Simulation summary

At the r2SCAN level, a Ga atom (bonded to 4 O; 2.93 Å from the defect) at interstitial H (charge +1; as a hydroxyl; nearest metals Ga at 2.3 Å, Zn at 2.6 Å, Zn at 2.7 Å, Ga at 2.9 Å and In at 3.1 Å) in low-density a-InGaZnO<sub>4</sub> (ρ = 5.53 g/cm³) (remark: not checked against measurements; a learned potential made the glass; without the cell's charged background, about 0.2 eV higher per unit of positive charge; with the core hole its sign may differ) shows an initial-state Ga 1s binding-energy shift (relative to its element's mean in the defect-free film) of 0.11 eV and an initial-state Ga 1s binding-energy shift (relative to the same atom without the defect) of 0.04 eV.

According to PBEsol, non-polar orthorhombic HfO<sub>2</sub> (space group Pbcn) doped with 3.12 cat.% Sr and charge-balanced by oxygen vacancies on 1.56% of oxygen sites (clamped to the polar phase's (001) plane at -3% biaxial strain, in its own lowest orientation, one quasi-random Hf31SrO63 cell) (remark: not checked against measurements) has an energy relative to the polar Pca21 film of 15.3 meV per formula unit.

At the r2SCAN + a Boltzmann size-effect model level, L12 Pt<sub>3</sub>Ag [No. 221] ((111) top surface, current in that plane and perpendicular to [10-1], single crystal with fully diffuse surfaces) (remark: not checked against measurements; its bulk resistivity comes from a calculation that missed its lab check) shows a square-wire resistivity at 295 K (5 nm wide) of 24.8 μΩ cm, a square-wire resistivity at 295 K (10 nm wide) of 17.1 μΩ cm and a square-wire resistivity at 295 K (20 nm wide) of 13.0 μΩ cm.

According to RPBE//rev-vdW-DF2, the reaction CHNH* → HCN* + H* on Si-terminated NiSi2(111) has an activation barrier from the adsorbed reactant of 1.59 eV.

At the r2SCAN level, NiAl [Pm-3m] (in biaxial tension in (100), equal strains in the plane, free along its normal) (remark: past the first instability in r2SCAN) shows a shortest Ni-Al distance (among the unstrained crystal's neighbours, at the highest stress) of 2.81 Å and a longest Ni-Al distance (among the unstrained crystal's neighbours, at the highest stress) of 2.81 Å.

According to LDA, polar o-phase (Pca21) ZrO<sub>2</sub> containing uncompensated O vacancies at a site concentration of 1.56% ((001) film at -2% biaxial strain, Zr32O63 cell) (remark: not checked against measurements) has a lattice constant a of 5.108 Å, a lattice constant b of 4.916 Å and a lattice constant c of 5.097 Å.

At the PBE0-D3(BJ)/SMD//B3LYP-D4 level, the reaction of HBr with GaCl<sub>2</sub>(SbH<sub>2</sub>)(H<sub>2</sub>O) in water to give GaBrCl<sub>2</sub>(H<sub>2</sub>O) and SbH<sub>3</sub> (undissociated molecules at 1 mol/L in pure water, no explicit solvent) (remark: checked against only a few measurements) shows a Gibbs energy of reaction at 25 °C of -48.6 kJ/mol.

At the r2SCAN+rVV10 level, (cyclopentadienyl)tris(dimethylamido)hafnium adsorbed on β-Si<sub>3</sub>N<sub>4</sub>(0001) surface with OH and NH densities of 6.0 and 6.0 nm⁻², respectively (1.50 nm² cell) (remark: not checked against measurements; the slab has a lower form) shows a molecular adsorption energy (negative if bound) of -0.75 eV.

According to rev-vdW-DF2, BH3 adsorbed on Mo(110) precovered with 5.3 Cl per nm² (1.12 nm² cell) has a shortest bond from adsorbate B to surface Mo of 2.31 Å, a shortest bond from adsorbate H to surface Mo of 1.97 Å and a longest B-H bond length within the adsorbate of 1.29 Å.

According to rev-vdW-DF2, the band of the O-H stretch of OH bonded to two In (one mode per cell) at the reacting site before the step O-H* + MoO2Cl2 → O-MoO2Cl* + HCl on hydroxylated bixbyite In<sub>2</sub>O<sub>3</sub>(111) surface with 3.4 bridging OH/nm² (1.8 nm² cell) (remark: not checked against measurements) has an infrared intensity (per cell, field normal to the surface) of 12 km/mol.

According to HSE06 on r2SCAN geometries, an In atom (bonded to 5 O; 3.66 Å from the defect) at an O vacancy holding one H (charge +1; as H on metal; the missing O was bonded to 2 In and 1 Zn; nearest metals In at 1.9 Å, In at 2.2 Å, Zn at 3.0 Å, Ga at 3.2 Å and In at 3.7 Å) in amorphous InGaZnO_x (In/Ga/Zn molar ratio 3/1/1) (remark: such values missed their lab check, which had only other elements; a learned potential made the glass; includes a lasting rearrangement of the glass) has a quadrupole coupling C_Q of ¹¹⁵In of -287 MHz.

According to scalar-relativistic CCSD(T), an isolated system of one neutral hydrogen atom and one neutral arsenic atom (lowest electronic state found, head-on collision, by centre-of-mass energy) (remark: not checked against measurements) has a distance of closest approach (at 1000 eV) of 0.1667 Å and a distance of closest approach (at 3000 eV) of 0.0858 Å.

According to r2SCAN+rVV10 on rev-vdW-DF2 geometries, an ordered monolayer of the thiol C2H6S (R-SH → RS* + ½ H2, R = ethyl) on clean Ni(111) single-crystal surface (5.5 molecules per nm², 2 per cell) (remark: this kind of calculation missed its lab check; such changes were mostly too negative) has a change in work function on coating of -1.55 eV.

According to PBEsol ΔSCF on r2SCAN+rVV10 geometries, a Si atom (in ClH2Si; bonded to 2 H and Cl, and to N of the surface) of reacted SiH2Cl2 (split into ClH2Si (on Ga and N) and Cl (on Ga)) on clean GaN(10-10) (coverage 1.01 per nm²) (remark: not checked against measurements; other products may be lower) has a core-level Si 2p3/2 binding-energy shift (relative to Si bonded to 2 H and 2 Cl in gaseous SiH2Cl2) of -2.03 eV.

According to r2SCAN+rVV10, one He atom in AlN in non-crystalline form (at one cell's bottleneck, in a ring of 4 Al and 4 N atoms, centred 1.69 Å from the nearest atom of the undisturbed glass, closest contact He to Al 1.80 Å, at the transition state) (remark: a learned potential made the glass; bonds of the glass change; counted from a lower form of the glass) has a Bader charge of He of -0.10 e, a largest displacement of an atom of the glass of 0.72 Å and a strain energy of the glass of 0.39 eV.

According to PBE0-D3(BJ)/SMD//B3LYP-D4, In-Sb bond breaking by HCl(aq) in InSb modeled as an In(OH)<sub>2</sub>(H<sub>2</sub>O)-SbH<sub>2</sub> cluster (3 further explicit waters, etchant at 1 mol/L, its parts already together, a path on which the metal first binds the new group) (remark: this method missed its lab check; includes the metal's uptake of water; the metal may hold too few waters) has a Gibbs energy of the reactant complex relative to the separated reactants (25 °C) of -54.4 kJ/mol, a Gibbs energy of the first transition state relative to the separated reactants (In-Cl forms, 25 °C) of -38.0 kJ/mol, a Gibbs energy of the first intermediate relative to the separated reactants (with the bond whole and a new group other than water on the metal, 25 °C) of -81.8 kJ/mol, a Gibbs energy of the second transition state relative to the separated reactants (3 H transfers, 25 °C) of 46.5 kJ/mol, a Gibbs energy of the second intermediate relative to the separated reactants (with the bond whole and a new group other than water on the metal, 25 °C) of 8.8 kJ/mol and a Gibbs energy of the product complex relative to the separated reactants (25 °C) of 4.2 kJ/mol.

According to r2SCAN-D4//ωB97X-D3(BJ), the vapor-phase elimination of atomic Cl from SiCl<sub>2</sub>Br to give SiClBr (remark: not checked against measurements) has a bond dissociation energy at 0 K of 3.14 eV.

According to r2SCAN+rVV10, a (001) superlattice of rock-salt MgO and CaO (1 and 1 cation planes in turn, stress-free, space group P4/mmm, pseudocubic axes a ≤ b) (remark: not checked against measurements) has a lattice constant a of 4.541 Å, a lattice constant b of 4.541 Å, a lattice constant c of 4.534 Å and a volume per formula unit of 23.38 Å³.

According to LAK on r2SCAN geometries, an O atom (bonded to 1 In, 1 Ga and 1 Zn; 3.42 Å from the defect) at interstitial H (charge -1; as a hydroxyl; nearest metals Ga at 2.6 Å, In at 2.6 Å, Ga at 2.6 Å, In at 2.7 Å and Ga at 3.1 Å) in amorphous InGaZnO_x (In/Ga/Zn molar ratio 2/2/1) (remark: such values missed their lab check; a learned potential made the glass; it may ionize in a larger cell; metals trap two of the electrons, and in HSE06 such forms are almost never as stable as charge +1) has a quadrupole coupling C_Q of ¹⁷O of -3.45 MHz.

At the harmonic transition-state theory on RPBE//rev-vdW-DF2 level, the elementary step TaI5* + AlCl2* → TaI4* + AlCl2I* on Al-terminated Al3Ta(110) shows a log10 of the backward rate constant in s⁻¹ (300 °C, per site at unit coverages) of -2.0.

At the PBE0-D3(BJ)//ωB97X-D3(BJ) level, the gas-phase ion-pair formation e⁻ + HfCl3(acac) → HfCl3⁺ + acac⁻ + e⁻ (acac: acetylacetonato) (remark: not checked against measurements) shows a thermochemical threshold energy at 0 K of 10.53 eV.

According to rev-vdW-DF2, OC(O)CC(O)CFO adsorbed on Cu(111) (remark: this method missed its lab check; some starts fell apart, so it may be short-lived) has a formation energy (against H2O(g), CH4(g), HF(g) and H2(g)) of 8.30 eV.

At the CCSD(T)//ωB97X-D3(BJ) level, the gas-phase dissociative ionization e⁻ + SiMe3(NCO) → SiMe3⁺ + NCO + 2 e⁻ (remark: not checked against measurements) shows a thermochemical threshold energy at 0 K of 11.65 eV.

According to HSE06-D3(BJ)//r2SCAN+rVV10 with a CCSD(T) cluster correction, the reaction SiH2Cl2(g) → SiH2Cl* + Cl* (dissociative adsorption) at two bonded surface atoms (bare Si and bare Si) on otherwise H-terminated Si(110) (1.25 nm² cell) (remark: r2SCAN+rVV10 missed its lab check on barriers) has an activation barrier (from the adsorbed state) of 0.11 eV, a transition-state energy (relative to the separated reactants) of -0.28 eV, a reverse barrier of 2.07 eV and an overall barrier (largest rise from any state to a later one) of 0.11 eV.